Calculated properties

crystal, space group, method, volume [Å³/atom]
AgBa2AsO6, "I4/m, no. 87", N12, 13.5
Zn2MgBeS4, "P-42m, no. 111", DFT (LDA), 18.0